Computed values

Calculations on rhombohedral TiBaO3 (temperature: 600) with r2SCAN meta-GGA yield a share of the heat-carrying phonons' scattering that is by four-phonon collisions at 600 K by the Boltzmann equation in r2SCAN of 12 % and a free path beyond which half of the heat is carried at 600 K by the Boltzmann equation in r2SCAN of 10.6 nm.